First-principles data

PbY₂NpO₈ in Cmmm / r2SCAN shifted to the HSE06 gap / static refractive index n(0): 2.08 / high-frequency relative permittivity: 4.31 / n at 589 nm: 2.14 / long-wavelength Δn: 0.177 / birefringence at 589 nm: 0.195 / constringence: 24